Simulation summary

| Compound | Symmetry | Method | V/N [Å^3/atom] |
|---|---|---|---|
| orthorhombic SnGeTi2O8 | Pmmm | MACE-MPA-0 (machine-learned potential) | 11.0 |
| tetragonal Sn2PbSi | P-4m2 | LAK | 34.5 |